Simulation summary

Within DFT-r2SCAN, FeCo$_{2}$In$_{3}$Ga (C2/m) (remark: doubtful) is found to have a magnetic moment of 0.03 μB per atom. Within DFT-r2SCAN, FeRhSi$_{2}$ (P4/mmm) is found to have a magnetic moment of 0.30 μB per atom. Within SCAN, ScNb2Mn3 (P4/mmm) (remark: doubtful: the cells may be in different spin or electronic states, so their differences needn't come from the stated change) is found to have a magnetic moment of 0.67 μB per atom. Within DFT-r2SCAN, CoCu$_{8}$ (I4/mmm) is found to have a magnetic moment of 0.20 μB per atom.